formula  space group  functional  K_0 [GPa]
Ag₇AuAl₂Sb  Cm  MACE-MPA-0 (machine-learned potential)  77
AsInO₃  Pnma  DFT (r2SCAN)  125
Hf4ZrS5Se5  P3m1  SevenNet-0+D3(BJ) (machine-learned potential)  42
La₅P₄S  Immm  PET-OMat-S (machine-learned potential)  72
MgGa2SnN4  Pmm2  DFT (r2SCAN)  158
SrPd₂CdAl  I4̄m2  PET-OMat-S (machine-learned potential)  67
Ag₃TlTiS₄  P4̄3m  DFT (r2SCAN)  38
Nb₂Cr₂CN₂  Imm2  SevenNet-0 (machine-learned potential)  242
HgMoO₄  I4₁/a  r²SCAN+rVV10  107
BaYSe₂H  P4/mmm  PET-MAD-S 1.6+D3(BJ) (machine-learned potential)  51
SrSnSe₂  Pmc2₁  MACE-MPA-0 (machine-learned potential)  34
Nb3Ti4Ge4  Immm  SevenNet-l3i5 (machine-learned potential)  143